First-principles data

Formula & Symmetry & Case & Functional & Remark & Formation energy [eV] \\
\hline
SrAuAs & P63/mmc & neutral Sr vacancy, 24-atom cell, from the pure elements & MS-PBEl & doubtful: it includes the strain energy of another functional's geometry & 3.69 \\